formula & space group & system & theory & remark & result \\
\hline
N2 on anatase TiO2(101) after fluorination to 5.2 terminal and 5.2 bridging F per nm² & - & not dissociated, surface concentration 0.86E14 cm-2 & ωB97M-V//r2SCAN+rVV10 & not checked against measurements & adsorption energy (negative if bound) -0.14 eV \\
am-In2O3 & - & In atom (neighbours O at 2.10, 2.12, 2.13 and 2.23 Å; H at 1.84 Å; nearest metal In at 3.14 Å; 1.84 Å from the defect) at interstitial H (charge -1; as H on metal; nearest metals In at 1.8 Å, In at 2.0 Å, In at 3.1 Å, In at 3.2 Å and In at 3.2 Å) & HSE06 on r2SCAN geometries & such values missed their lab check, which had only other elements; a learned potential made the glass; usually not the lowest form at this charge & C_Q(¹¹⁵In) 279 MHz; EFG asymmetry parameter η 0.46 \\
boron nitride (BN) & F-43m, cubic & H-Be pair (H_i–Be_B), charge 0, atom: N with 3 B at 1.53 to 1.54 Å and 1 Be at 1.56 Å, 1.6 Å from the defect & DFT-r2SCAN & - & ground-state partial charge on nitrogen from Bader analysis -2.26 e; N Bader charge variation ΔQ with respect to the perfect lattice -0.07 e \\
Si(100)-(2×1), with one OH and one H on each dimer, and every OH on the same side of the row & - & etch step (*Si)2(*SiH)Si(OH) + HBr(g) → (*Si)2(*SiH)SiBr + H2O(g) (HBr replacing OH), 1.18 nm² cell & HSE06-D3(BJ)//r2SCAN+rVV10 & not checked against measurements; a proton is already shared or passed in the adsorbed state; the surface is metastable, as it has a lower form & adsorption energy of the reactant in the initial state, negative when bound -0.57 eV \\
silanol-terminated SiO2(101) in the α-cristobalite structure, αOH = 4.9 OH/nm² (single silanols only) & - & reaction O-SiH3* + H2O2 → O-SiH2(OH)* + H2O (oxidant's insertion; following O-H* + SiH3(NiPr2) → O-SiH3* + HNiPr2; the grafted Si is bonded to one O of the surface), surface cell area 1.63 nm² & transition-state theory on HSE06-D3(BJ)//r2SCAN+rVV10 & not checked against measurements & base-10 logarithm of the rate constant (s⁻¹) at 100 °C, with the adsorbed state as the initial state -2.4; base-10 logarithm of the rate constant (s⁻¹) at 200 °C, with the adsorbed state as the initial state 0.5 \\
freestanding Hf0.5Zr0.5O2 membrane with (111) faces and 6 cation layers, derived from the polar oIII polymorph (Pca2_1) & - & polar axis c, Hf and Zr in alternate planes, with 1 × (OH⁻ added on the positive face and H⁺ added on the negative face), doped with 1 Ge for Hf per 45 Å² cell, dopants in the outermost cation layer at the polarization's negative face & one-shot HSE06 on r2SCAN+rVV10 orbitals and geometries & the same calculation in r2SCAN+rVV10 missed its lab check; includes a lasting rearrangement of the host & Ge segregation energy from the middle of the slab, negative values favourable -0.653 eV per Ge \\
monoclinic gallium oxide & - & vacancy-S pair (V_O–S_O), at O sites with 3 Ga neighbors (average 1.91 Å) and 4 Ga neighbors (average 2.01 Å), spin moment 0 μB in the +2 charge state and 1 μB in the +1 charge state, with the +1 charge state in a metastable structure & HISS & one charge is never the lowest (negative U) & ΔQ (+2/+1) 3.06 amu^½ Å; largest atomic displacement between the +2 and +1 charge states 0.18 Å \\
Ge & Fd-3m & Se on Ge's site at the perfect screw dislocation, Burgers vector 1/2⟨110⟩, line along ⟨110⟩, core structure: glide set, reconstructed with a double period, one defect per 16.1 Å of line & HSE06 on r2SCAN geometries & the same calculation in r2SCAN missed its lab check in Si; the clean core has a lower form, which was corrected for; an electronic state is unsure & Eb to the dislocation (Eb > 0 attractive), EF − E_VBM = 0.17 eV 0.99 eV; Eb to the dislocation (Eb > 0 attractive), EF − E_VBM = 0.42 eV 1.42 eV \\
SrF2(111) & - & reaction Sr* + 2 F* + 2 HBr(g) → Sr vacancy + SrBr2(g) + 2 HF(g) at a top Sr atom (originally bonded to 7 F), 1.29 nm² cell & HSE06-D3(BJ)//r2SCAN+rVV10 & r2SCAN+rVV10 missed its lab check on which materials etch & energy of the overall reaction per atom removed 5.69 eV \\
short-circuited Mo(110)/wurtzite Al0.67Sc0.33N(0001)/Mo(110) capacitor & - & 8 cation planes thick, ordered alloy with zigzag chains of the rarer cation, bcc Mo strained to fit the film, abrupt single-domain model, polarized from bottom to top, with one N moved from the film's outermost layer into the electrode at the bottom interface, one per 83 Å², neutral cell, planes counted from the interface that the polarization points away from & r2SCAN+rVV10 & not checked against measurements & average cation Bader charge in cation layer 7 2.22 e; average cation Bader charge in cation layer 8 2.04 e \\
wurtzite gallium nitride & P6_3mc, hexagonal & Sc-As pair (Sc_Ga–As_N), charge +2, spin 1, about Cs symmetry, nucleus: Sc with 4 N at 2.04 to 2.26 Å, 1 As at 2.52 Å and 3 Ga at 2.73 Å, part of the defect, 2.52 Å from the atom with the most spin & DD-PBE0 on HSE06 geometries & transition-metal guests' couplings missed their lab check & Fermi contact hyperfine coupling of ⁴⁵Sc -11.1 MHz; anisotropic hyperfine constant b of ⁴⁵Sc (A∥ = a + 2b) -0.78 MHz \\
AlSb & F-43m & Mo on Al's site, charge +1, 2 unpaired electrons & DFT-r2SCAN & - & nearest-neighbor Mo–Sb distance (4 Sb atoms) 2.69 Å; spring constant along the Mo–Sb axis for each of the 4 nearest Sb atoms 7.0 eV/Å² \\
pristine (110) surface of rutile SnO2 & - & ordered monolayer of the phosphonic acid C11H25O4P (R-PO(OH)2 → RPO3H* + H*, R = 11-hydroxyundecyl, H* on a surface anion), molecules packed at 3.11 per nm², 2 to a cell & optB88-vdW on rev-vdW-DF2 geometries & this kind of calculation missed its lab check; sensitive to the slab's thickness; such changes were mostly too negative; a proton has passed between the heads, so the equation gives their average form & work function change upon coating (vacuum level shift, no band bending) -1.37 eV \\
Ag at the Σ3 (111)[1-10] symmetric tilt grain boundary of bcc W & - & areal solute density 1/0.70 nm⁻² & DFT-PBEsol & the same calculation in r2SCAN missed its lab check & solute binding energy at the most stable site relative to a substitutional site in bulk W, negative if bound -1.28 eV \\
MgSiO3 in non-crystalline form & - & reaction Si-O + HCl → Si-Cl + H-O of one molecule with one Si-O bond, scission of one typical 1.73 Å bond, first shell of attacked Si: 4 O, of departing O: 2 Si + 1 Mg, O-centered angles involving this bond 120° and 132° & r2SCAN+rVV10 & this method missed its lab check on reaction energies; a learned potential made the glass; other bonds change too; the search is unsure in glasses with a metal; the molecule falls apart with no barrier & ΔG of reaction at 25 °C, 1 bar per gas 1.42 eV; ΔG of reaction at 400 °C, 1 bar per gas 2.02 eV; ΔG of reaction at 900 °C, 1 bar per gas 2.79 eV \\
amorphous phase of InGaZnO4 (3 K/ps quench) & - & O atom (of a hydroxyl; neighbours Ga at 1.91 Å (which has 4 O), Ga at 1.93 Å (4 O); H at 0.980 Å; 0.98 Å from the defect) at interstitial H (charge -1; as a hydroxyl; nearest metals Ga at 2.4 Å, Ga at 2.4 Å, Zn at 2.6 Å, Ga at 3.2 Å and Ga at 3.3 Å) & DFT-r2SCAN & not checked against measurements; a learned potential made the glass; it may ionize in a larger cell; metals trap two of the electrons, and in HSE06 such forms are almost never as stable as charge +1; without the cell's charged background, about 0.2 eV higher per unit of positive charge; with the core hole its sign may differ & O 1s binding energy shift in the initial-state approximation, relative to the O mean in the pristine film 1.35 eV; initial-state contribution to the O 1s binding energy shift, referenced to the same atom with no defect present 0.88 eV \\